First-principles data

crystal; space group; case; experiment; method; remark; result
cadmium zinc telluride (Cd2ZnTe3); #9; (010) slab, 6.7 Å thick; -; PET-OMat-S+D3(BJ) (machine-learned potential); -; surface formation energy 0.41 J m⁻²
YMgZn11; P1; close pair; -; r²SCAN; doubtful: the reference from which the result counts may be unsound; pairwise interaction energy ΔE_int (positive = repulsive) 0.089 eV
PtCoO2; R-3m; Mn substituting for Pt, 1 in 7; -; MS1; doubtful: it includes the strain energy of another functional's geometry; ΔE_sub -1.67 eV
MoAs2; C2/m; Se substituting for Mo, 1 in 12; -; GGA-PBEsol; -; ΔE_sub 3.35 eV
RhSn2 intermetallic; #140; -; a = 6.4, c = 5.64 Å (C16, above 500 C form); GGA-PBEsol; -; "a 6.406 Å; c-axis lattice parameter 5.662 Å"
A15 Mo3Sn; #223; arsenic atom occupying a tin lattice site, 12.5% As substitution; -; r²SCAN+D3(BJ)-ATM; -; density of states within about 0.4 eV of the Fermi energy 0.544 states/eV per atom
Zr2NbVO8F2; #8; -; -; mTASK; doubtful; hole conductivity effective mass (directional harmonic mean) 6.722 m_0
YSc4AlN6; C2/m; (100) surface, 4.7 Å film; -; HISS; doubtful: it includes the strain energy of another functional's geometry; surface formation energy 3.56 J m⁻²